## AsIn2N [R3m, #160], biaxially strained by -3% in the (11-20) plane
GGA-PBE results
atomic volume: 21.6 A^3/atom

## ZrTa3Nb4N8 [P3m1]
PET-OMAD-S (machine-learned potential) results
polycrystalline shear modulus in the Voigt-Reuss-Hill approximation: 166.1 GPa
Hill Young's modulus EH: 418.8 GPa
C11: 500.1 GPa
C12: 190.2 GPa
C13: 182.5 GPa
C33: 513.0 GPa

## Au2Zr [I4/mmm, #139]
GGA-PBE results
mass per unit volume: 14.09 g/cm^3
average nearest-neighbor distance ⟨dNN⟩: 2.931 Å
a-axis length: 3.595 Å
unit-cell parameter c: 8.852 Å
average distance from the Zr site to its 10 nearest neighbors: 2.944 Å
measured: a = 3.544, c = 8.732 Å (MoSi2 type)

## ordered Hf0.6Zr0.4S2 [C2/m, #12]
PBE+D3(BJ) results
a-axis length: 31.28 Å
unit-cell edge length b: 3.614 Å
unit-cell parameter c: 5.739 Å
mass per unit volume: 5.317 g/cm^3
average nearest-neighbor distance ⟨dNN⟩: 2.538 Å
β angle of the conventional unit cell: 90.02 deg